formula	case	functional	remark	0 K thermochemical threshold energy [eV]
gas-phase dissociative electron attachment e⁻ + MgCp(SiH3) → MgCp⁻ + SiH3	-	CCSD(T)//ωB97X-D3(BJ)	not checked against measurements	1.70
gas-phase dissociative ionization e⁻ + Se(NH2)(OtBu) → Se(NH2)⁺ + OtBu + 2 e⁻	-	B2GP-PLYP-D3(BJ)//ωB97X-D3(BJ)	not checked against measurements	10.86
gas-phase dissociative electron attachment e⁻ + VPhCl3 → VCl3 + Ph⁻	-	B2GP-PLYP-D3(BJ)//ωB97X-D3(BJ)	not checked against measurements	1.51
gas-phase dissociative ionization e⁻ + MgCp(OSiMe3) → Mg(OSiMe3) + Cp⁺ + 2 e⁻	-	B2GP-PLYP-D3(BJ)//ωB97X-D3(BJ)	not checked against measurements	11.74
gas-phase dissociative electron attachment e⁻ + TiCl4(NCMe) → TiCl3(NCMe)⁻ (rearranged) + Cl	NCMe: acetonitrile	CCSD(T)//ωB97X-D3(BJ)	not checked against measurements; some of this molecule's thresholds have a large triples correction	0.72
the gas-phase dissociative ionization e⁻ + SbMe2(NHtBu) → SbMe(NHtBu) + CH3⁺ + 2 e⁻	-	PBE0-D3(BJ)//ωB97X-D3(BJ)	not checked against measurements	12.37
gas-phase dissociative ionization e⁻ + Ti(NMe2)3(OSiH3) → Ti(NMe2)2(OSiH3)⁺ + NMe2 + 2 e⁻	-	ωB97M-V//ωB97X-D3(BJ)	not checked against measurements	9.42
the gas-phase dissociative ionization e⁻ + CrO2(OEt)2 → CrO2(OEt) + OEt⁺ (rearranged) + 2 e⁻	-	r2SCAN-D4//ωB97X-D3(BJ)	not checked against measurements; the double hybrid and the other functionals disagree	9.76
the gas-phase dissociative ionization e⁻ + Pt(CO)3(NMe3) → Pt(CO)2(NMe3)⁺ + CO + 2 e⁻	-	PBE0-D3(BJ)//ωB97X-D3(BJ)	not checked against measurements	8.01
gas-phase dissociative ionization e⁻ + SnMe3(iPr) → SnMe2(iPr)⁺ + CH3 + 2 e⁻	-	CCSD(T)//ωB97X-D3(BJ)	not checked against measurements	9.25
the gas-phase dissociative ionization e⁻ + ZrCp(NMe2)2 → ZrCp(NMe2) + NMe2⁺ (rearranged) + 2 e⁻	-	B2GP-PLYP-D3(BJ)//ωB97X-D3(BJ)	not checked against measurements	9.68
gas-phase dissociative ionization e⁻ + MgCl(SMe) → MgCl + SMe⁺ (rearranged) + 2 e⁻	-	PBE0-D3(BJ)//ωB97X-D3(BJ)	not checked against measurements	11.04
gas-phase dissociative ionization SiCl3(hmds) + e⁻ → SiCl3 + hmds⁺ (rearranged) + 2 e⁻	hmds: bis(trimethylsilyl)amido	PBE0-D3(BJ)//ωB97X-D3(BJ)	not checked against measurements	10.26
gas-phase dissociative ionization e⁻ + SbMe2(NEt2) → SbMe2 + NEt2⁺ (rearranged) + 2 e⁻	-	B2GP-PLYP-D3(BJ)//ωB97X-D3(BJ)	not checked against measurements	7.29
dissociative electron attachment to gas-phase La(OAc)3 forming OAc⁻ and La(OAc)2	-	B2GP-PLYP-D3(BJ)//ωB97X-D3(BJ)	not checked against measurements	2.86
gas-phase dissociative ionization e⁻ + W(CO)5(PMe3) → W(CO)5 + PMe3⁺ + 2 e⁻	-	r2SCAN-D4//ωB97X-D3(BJ)	not checked against measurements	9.81
gas-phase dissociative electron attachment e⁻ + ScEt2(NH2) → ScEt2⁻ + NH2	-	r2SCAN-D4//ωB97X-D3(BJ)	not checked against measurements	3.61
gas-phase dissociative electron attachment e⁻ + SbMe2Ph → SbMe2 + Ph⁻	-	PBE0-D3(BJ)//ωB97X-D3(BJ)	not checked against measurements	1.97
gas-phase ion-pair formation e⁻ + HfCl3(NMe2) → HfCl3⁻ + NMe2⁺ (rearranged) + e⁻	-	PBE0-D3(BJ)//ωB97X-D3(BJ)	not checked against measurements	8.79
gas-phase dissociative electron attachment e⁻ + In(OH)(Me-amd)2 → In(Me-amd)2 + OH⁻	Me-amd: N,N'-dimethylacetamidinato	PBE0-D3(BJ)//ωB97X-D3(BJ)	not checked against measurements	2.20
gas-phase dissociative electron attachment e⁻ + AlMe2(CH2Ph) → AlMe(CH2Ph)⁻ + CH3	-	CCSD(T)//ωB97X-D3(BJ)	not checked against measurements	2.24
GeCl3 + rearranged SiH3O⁺ + 2e⁻ channel in the electron ionization of gas-phase GeCl3(OSiH3)	-	CCSD(T)//ωB97X-D3(BJ)	not checked against measurements	10.68
gas-phase dissociative electron attachment e⁻ + SbCl3(OMe2) → SbCl2(OMe2) + Cl⁻	-	r2SCAN-D4//ωB97X-D3(BJ)	not checked against measurements	-0.13
gas-phase ion-pair formation e⁻ + Ge(OH)(iPr-amd) → Ge(iPr-amd)⁺ + OH⁻ + e⁻	iPr-amd: N,N'-diisopropylacetamidinato	PBE0-D3(BJ)//ωB97X-D3(BJ)	not checked against measurements	7.97